C14 Laves phase Na2Ba, substitutional W on the Na site (site 1 of 2), 1 out of 24; DFT (PBEsol); energy of substitution 5.51 eV
YRu2BP (Cmcm); optPBE-vdW; mean atomic volume 15.3 Å³/atom
orthorhombic NbMoSe3Te (#31), two-dimensional crystal, 1L; HSE06+D3(BJ) (remark: doubtful); vacuum work function 5.65 eV
tetragonal TiVGe (#139), neutral Ti-on-Ge antisite defect, 30-atom cell, μi = μi(pure element); DFT (r2SCAN); E_f 3.60 eV
Zn8Se3Te5 (P3m1), P substituting for Te (site 5 of 5), 1 in 15; DFT (PBEsol); energy of substitution 0.86 eV
tetragonal YRuZn2 (1 0 0) surface (#139), 4.0 Å slab; DFT (r2SCAN) (remark: doubtful); N(E) within ~0.2 eV of EF 0.679 states/eV per atom
orthorhombic Al2VO5 (0 0 1) surface (#63), 4.8 Å slab; hybrid DFT (HSE06); theoretical VBM–CBM gap 2.34 eV
triclinic Mg2HfGa5 (#2), neutral vacant Mg site, simulation box of 32 atoms; r2SCAN+SOC; N(E) within ~0.4 eV of EF 0.334 states/eV per atom
triclinic NaLiMnI3Br (#1); vdW-DF-C09 (remark: doubtful); electron effective mass 6.40 mₑ
YCu3Al2 (P6/mmm), neutral Al-on-Cu antisite, 54-atom cell; HSE12; N(E) within ~0.4 eV of EF 0.317 states/eV per atom
monoclinic WMo3Se5Te3 (#6), substitutional I on the Te site (site 2 of 3), 1 out of 6; optB88-vdW (remark: doubtful: it includes the strain energy of another functional's geometry); energy of substitution 0.74 eV
orthorhombic RaAg2SiSe4 (0 0 1) surface (#23), 8.4 Å slab; hybrid DFT (HSE06); electron affinity 3.26 eV
monoclinic K2Cd2SSe2 (#12); OFR2 (remark: doubtful); orientationally averaged effective hole mass (harmonic average) 0.705 mₑ
Cr5Ge3C (P63/mcm); SCAN+rVV10; N(E) within ~0.4 eV of EF 0.652 states/eV per atom; spin polarization near the Fermi level 10.11 %; highest spin moment of any atom 2.067 μB
rhombohedral ZnIn4P4S (11-20) surface (#160), 6.2 Å slab; WC; ionization energy 5.25 eV
Cs2CrF6 (Fm-3m), (110) surface, 9.4 Å film; DFT (PBEsol); magnetic moment 0.22 Bohr magnetons per atom
Nb3MoRu2 (P4/mmm), neutral Ru-on-Nb antisite (14-fold site), 24-atom cell, from the pure elements; DFT (PBEsol); E_f 1.10 eV
rock-salt gallium nitride (1 1 0) surface, 4.5 Å slab; optB88-vdW (remark: doubtful: it includes the strain energy of another functional's geometry); surface energy γ 2.09 J/m^2
tetragonal magnesium tantalate (#136), substitutional Au on the Mg site, 1 out of 4; r2SCAN+D3(BJ); total spin moment ms of the cell 1 μB; highest spin moment of any atom 0.534 μB
cubic VRuRhZn (1 1 0) surface (#216), 4.2 Å slab; DFT (r2SCAN); mean nearest-neighbour distance 2.349 angstrom; slab thickness between the outermost nuclei 2.766 angstrom; minimum atomic pair distance r_min 2.194 angstrom
hexagonal BaSr2Ag6 (#191), substitutional Zn on the Ag site, 1 out of 18; DFT (PBEsol); N(E) within ~0.4 eV of EF 0.426 states/eV per atom
trigonal Nb2Ru (#164), neutral vacant Nb site (next to 3 Nb and 5 Ru), simulation box of 54 atoms; OFR2; N(E) within ~0.4 eV of EF 0.632 states/eV per atom
MgSc3Ir2 (P4/mmm), (110) surface, 8.8 Å film; DFT (PBEsol); surface energy γ 1.47 J/m^2
Ga4PAs2Sb (P-4m2); DFT (r2SCAN); mean atomic volume 23.5 Å³/atom
tetragonal SrCaTi2O6 (1 0 0) surface (#121), 10.8 Å slab; DFT (r2SCAN); electron affinity 3.54 eV
CrAl2, (001)-oriented film, ca. 12 Å thick, outermost aluminum exchanged for gallium; HSEsol; theoretical VBM–CBM gap 0.00 eV
orthorhombic MnFe5Pd2 (#47), neutral vacant Fe site (next to 10 Fe and 4 Pd), 32-atom cell, μi = μi(pure element); DFT (r2SCAN); E_f 1.42 eV
wurtzite-stannite Ag2ZnGeS4 (0 1 0) surface, 13.9 Å slab; HSE03; electron affinity 3.87 eV
monoclinic Nb2Mo3 (#12); PET-OMat-S (machine-learned potential); incompressibility 219 GPa
Ba2YTaO6 (I4/m), Hf substituting for Y, 1 in 4; DFT (r2SCAN) (remark: doubtful); energy of substitution 1.23 eV
tetragonal LaZnGa3 (#119); MACE-MPA-0 (machine-learned potential); mean atomic volume 20.2 Å³/atom
tetragonal NbWO5 (#129); DFT (PBEsol); N(E) within ~0.4 eV of EF 0.282 states/eV per atom